Task: estimate the DD-r²SCANH with spin-orbit coupling result for tetragonal aluminum niobium oxide (AlNbO₄) (space group I4₁md).
Answer: calculated band gap 4.42 eV